First-principles data

hexagonal Mn3Sn (space group P63/mmc) by DFT (LDA) -> net spin moment 2.58 μB per atom
BiTaNa$_{2}$O$_{6}$ (space group R3) by MACE-MPA-0 (machine-learned potential) -> bulk modulus K 114 GPa
InZnLa (space group P6$_{3}$mc) by DFT-PBEsol -> ΔE$_{f}$ -0.50 eV atom⁻¹
IrO2 (space group Pa-3), at 10 GPa by optB86b-vdW -> near-Fermi-level density of states (DOS, window half-width ≈ 0.4 eV) 0.613 states/eV per atom